First-principles data

formula, space group, system, functional, CBM depth below vacuum [eV]
lutetium pyrosilicate (Lu₂Si₂O₇), "P2₁/c, No. 14", "(011) slab, O termination above Lu, O and O, from the bulk band edges", HSE06, 0.84